Within GGA-PBEsol, SnCdGe2N4 (#8) is found to have a mean atomic volume of 13.5 Å^3/atom.